DFT results

formula & symmetry & method & remark & ΔH$_{mix}$ relative to MgCN$_{2}$ (R$\bar{3}$m) and CdCN$_{2}$ (R$\bar{3}$m) [meV/atom] \\
\hline
Mg$_{2}$CdC$_{3}$N$_{6}$ & C2/m & AM05 & doubtful: it includes the strain energy of another functional's geometry & 3.897 \\